Simulation summary

When vacancy-mediated migration of Sb in cubic niobium (Im-3m) (replacing niobium, with a niobium-site vacancy as its partner) is calculated with DFT-r2SCAN, the Bader charge of Sb (in the lowest state) is -1.07 e, the magnetic moment of Sb (in the lowest state) is 0 μB, the relaxation volume (in the lowest state) is -5.7 Å³ and the shortest Sb-Nb distance (in the lowest state) is 2.92 Å.